Sc6Al2CN (Fm-3m) (-1.2% uniaxial strain along [111]) was studied in r²SCAN+rVV10, where its N(E) within ~0.2 eV of E_F equals 0.311 states/eV per atom, its E_strain equals 1.782 meV atom⁻¹ and its tension-positive uniaxial stress equals -2.644 GPa.
intermetallic TaNb4Mo (Cmmm) (+2% uniaxial deformation along [100], cell otherwise fixed) was studied in DFT-LDA, where its N(E) within ~0.2 eV of E_F equals 1.262 states/eV per atom.
titanium arsenide (TiAs) (P-6m2) (biaxially strained by -3% in the (0001) plane, cell otherwise fixed) was studied in HSE12s, where its N(E) within ~0.2 eV of E_F equals 0.204 states/eV per atom, its spin polarization near E_F equals 14.97 %, its max. atomic spin moment m_s equals 0.681 μB, its E_strain equals 26.60 meV atom⁻¹ and its mean in-plane normal stress in the tension-positive convention equals -8.848 GPa.
Within r²SCAN+SOC, barium zinc bismuth phosphide (Ba2Zn4Bi3P) (C222) (-1.5% isotropic strain within the (001) plane) (remark: doubtful) is found to have a N(E) within ~0.2 eV of E_F of 0.272 states/eV per atom and an E_strain of 3.375 meV atom⁻¹.
Within DFT (PBEsol), SnTe (P42/mmc) (on the lattice of PtTe) (remark: doubtful) is found to have a N(E) within ~0.2 eV of E_F of 0.465 states/eV per atom.
strontium silver silicide (SrAg2Si2) (I4/mmm) (constrained to the SrAg2Zn2 lattice) was studied in r²SCAN+rVV10, where its N(E) within ~0.2 eV of E_F equals 0.334 states/eV per atom.
Within DFT-LDA, beta-ZrSi (Cmcm) is found to have a N(E) within ~0.2 eV of E_F of 0.291 states/eV per atom, a ⟨v_F⟩ of 4.874 10⁵ m/s, a directionally averaged bare plasma frequency of 3.563 eV and a ρ_0λ averaged over transport directions of 23.48 10⁻¹⁶ Ω m².
Within r²SCAN+SOC, tantalum tungsten molybdenum nitride (TaW2MoN4) (Amm2) is found to have a N(E) within ~0.2 eV of E_F of 0.419 states/eV per atom.
Within DFT-LDA, intermetallic Ba2AgCu (R3m) is found to have a N(E) within ~0.2 eV of E_F of 0.677 states/eV per atom and a ⟨v_F⟩ of 3.661 10⁵ m/s.
intermetallic ZrAuCu4 (F-43m) was studied in r²SCAN+rVV10, where its N(E) within ~0.2 eV of E_F equals 0.527 states/eV per atom.
intermetallic NiAg2In (I4/mmm) (constrained to the AuAg2In lattice) was studied in DFT (r2SCAN), where its N(E) within ~0.2 eV of E_F equals 0.501 states/eV per atom and its max. atomic spin moment m_s equals 0.000 μB.
Within optPBE-vdW, Ti3Si4 (I4/mmm) (on the lattice of W3Si4) is found to have a N(E) within ~0.2 eV of E_F of 0.905 states/eV per atom.
Within BEEF-vdW, zirconium gold tin carbide (Zr4AuSnC2) (P-6m2) is found to have a N(E) within ~0.2 eV of E_F of 0.634 states/eV per atom.
Within rSCAN, intermetallic BaMgTl3 (I-4m2) is found to have a N(E) within ~0.2 eV of E_F of 0.362 states/eV per atom.
tetragonal Cu3AsS4 (+3% uniaxial deformation along [100], cell otherwise fixed) was studied in DFT (r2SCAN), where its N(E) within ~0.2 eV of E_F equals 0.108 states/eV per atom, its E_strain equals 5.512 meV atom⁻¹ and its tension-positive uniaxial stress equals 3.156 GPa.
tantalum zirconium vanadium nitride (Ta2Zr2VN5) (P-6m2) (constrained to the Ta2Nb2VN5 lattice) was studied in DFT-LDA, where its N(E) within ~0.2 eV of E_F equals 0.377 states/eV per atom.
Within hybrid DFT (HSE06), intermetallic MnGa (P213) is found to have a N(E) within ~0.2 eV of E_F of 0.499 states/eV per atom, a spin polarization near E_F of -64.27 % and a max. atomic spin moment m_s of 4.189 μB.
EuAg5 (F-43m) was studied in hybrid DFT (HSE06), where its N(E) within ~0.2 eV of E_F equals 0.414 states/eV per atom, its spin polarization near E_F equals 30.52 % and its max. atomic spin moment m_s equals 7.040 μB.
Within SG4, intermetallic Hf3Ru2Cu (P4/mmm) is found to have a N(E) within ~0.2 eV of E_F of 0.512 states/eV per atom.
Within DFT (PBEsol), hafnium zirconium germanide (HfZrGe) (P4/nmm) is found to have a N(E) within ~0.2 eV of E_F of 0.614 states/eV per atom, a polycrystalline shear modulus in the Voigt-Reuss-Hill approximation of 60.19 GPa, a modulus of elasticity (Hill average) of 156.2 GPa, an elastic constant C11 of 168.6 GPa, an elastic constant C12 of 123.3 GPa and an elastic constant C13 of 74.69 GPa.
AuPbBi (F-43m) was studied in DFT (r2SCAN), where its N(E) within ~0.2 eV of E_F equals 0.368 states/eV per atom and its ⟨v_F⟩ equals 8.089 10⁵ m/s.
Within DFT (PBEsol), In4NPAs2 (P3m1) is found to have a N(E) within ~0.2 eV of E_F of 0.105 states/eV per atom, a polycrystalline shear modulus in the Voigt-Reuss-Hill approximation of 24.99 GPa, a modulus of elasticity (Hill average) of 66.60 GPa, an elastic constant C11 of 96.33 GPa, an elastic constant C12 of 51.99 GPa and an elastic constant C13 of 43.45 GPa.
Within DFT-LDA, calcium gold silicide (CaAu2Si2) (I4/mmm) is found to have a N(E) within ~0.2 eV of E_F of 0.275 states/eV per atom.
Within DFT (r2SCAN), Ga3SbNAs3 (Amm2) (constrained to the Ga3AlNAs3 lattice) is found to have a N(E) within ~0.2 eV of E_F of 0.309 states/eV per atom.